Simulation summary

Formula, System, Functional, Remark, Favoured charge state with the Fermi energy at the 4H-SiC VBM [e], Equilibrium defect charge with EF aligned to the bottom of the conduction band of 4H-SiC [e]
"a C dangling bond (backed by three Si, a C adatom over a second-layer C) near the interface of SiO2 on the polar faces of 4H-SiC", "0.4 Å into the amorphous SiO2 from interface 1, the Si face, (0001), of 4H-SiC against SiO2", TASK, one site in one model; shallow levels aren't counted, 1, -1